Calculated properties

compound & space group & case & functional & remark & result \\
\hline
cubic InAl₃P₄ & P4̄3m & chromium replacing indium, ordered alloy & HSE06 hybrid DFT & a charge may not be stable; this method missed its lab check & lowest stable charge -2 e \\
SiH3(NMe2) adsorbed on α-cristobalite SiO2(101) with 4.9 Cl per nm² & - & intact molecule, surface coverage 0.61 nm^-2 & ωB97M-V//r²SCAN+rVV10 & not checked against measurements & adsorption energy (negative if bound) -0.42 eV \\